DFT results

InGaZnO4 (amorphous, low density, 5.53 g/cm³), Ga atom (with a share of the trapped electrons; neighbours O at 1.84, 1.92 and 1.92 Å; nearest metal Zn at 2.51 Å; 1.67 Å from the defect) at an O vacancy (charge 0; the missing O was bonded to 1 In, 2 Ga and 1 Zn; nearest metals Ga at 1.7 Å, Zn at 1.8 Å, In at 2.4 Å, Ga at 2.5 Å and Ga at 3.4 Å)
functional: DFT-r2SCAN
remark: not checked against measurements; a learned potential made the glass; with the core hole its sign may differ
initial-state gallium 1s core-electron binding energy minus its mean value in the film without defects: -0.01 eV
initial-state Ga 1s core-level shift (CLS) from the same atom's binding energy in the pristine structure: 0.10 eV

gas-phase reaction AlH3 + HF → AlH2F + H2
functional: r2SCAN-D4//PBE0-D3(BJ)
remark: not checked against measurements; the reactants first form a complex; the barrier from the reactants' complex may be much higher
ΔH‡ (298 K), one step, relative to separated reactants: -51.7 kJ/mol

amorphous SiO2 with an OH coverage of 4.1 nm⁻², etch step (*O)3Si(OH) + HF(g) → (*O)2SiF(OH) + *OH (HF breaking the Si-O back bond), reactant-state bonds at one Si centre: r(Si–O) = 1.60/1.63/1.64/1.64 Å, cell area = 1.45 nm²
functional: rev-vdW-DF2//r2SCAN+rVV10
remark: not checked against measurements; one patch of a glass that a learned potential made; one site of one small amorphous model; the surface is metastable, as it has a lower form
E_ads of the reactant prior to reaction (more negative = stronger binding): -0.56 eV
ΔE_rxn (separated reactants → product): -1.08 eV
lowest reaction energy found among the sites, separated reactants to product: -1.55 eV

gaseous WI3, 10 Pa in N2 carrier gas at 100 Pa
functional: unimolecular rate theory on ωB97M(2)//PBE0-D3(BJ)
remark: the same calculation in ωB97M-V missed its lab check on main-group rates
decadic logarithm of the maximum total rate coefficient for single-step unimolecular decomposition in s⁻¹ at 100 °C: -27.6
decadic logarithm of the maximum total rate coefficient for single-step unimolecular decomposition in s⁻¹ at 200 °C: -19.2
decadic logarithm of the maximum total rate coefficient for single-step unimolecular decomposition in s⁻¹ at 300 °C: -13.8
decadic logarithm of the maximum total rate coefficient for single-step unimolecular decomposition in s⁻¹ at 400 °C: -10.1